Simulation summary

We ran DFT-r2SCAN on tetragonal BaRhSn [#129] and found that its interband imaginary permittivity ε″ at 0.5 eV is 9.9, its interband imaginary permittivity ε″ at 0.75 eV is 9.0, its interband imaginary permittivity ε″ at 1 eV is 12, its interband imaginary permittivity ε″ at 1.25 eV is 23, its interband imaginary permittivity ε″ at 1.5 eV is 24 and its interband imaginary permittivity ε″ at 2 eV is 10.
We ran DFT-r2SCAN on SrPtGe3 [I4mm] and found that its absorption cross section per particle volume (C_abs/V) for a small sphere immersed in water, 400 to 700 nm is 14 μm²/μm³ and its absorption cross section per particle volume (C_abs/V) for a small sphere immersed in water, 700 to 1350 nm is 5.5 μm²/μm³.
We ran r²SCAN+rVV10 on monoclinic Cd₃In₂Cl₈ [#12] and found that its dE_g/dP is -110 meV/GPa, its calculated derivative of the band gap with respect to ln V is 2.32 eV, its calculated a_V (lowest direct gap) is 2.48 eV and its bulk modulus is 21.1 GPa.
When hexagonal Ta₄GaC₂S [#187] is calculated with DFT-r2SCAN, the per-atom electron population of the occupied Ta(5d) states is 3.9, the E_F-referenced center of mass of the occupied Ta 5d partial DOS is -4.14 eV, the per-atom electron population of the occupied Ga(4s) states is 1.2, the E_F-referenced center of mass of the occupied Ga 4s partial DOS is -6.86 eV, the per-atom electron population of the occupied Ga(4p) states is 2.2 and the E_F-referenced center of mass of the occupied Ga 4p partial DOS is -3.34 eV.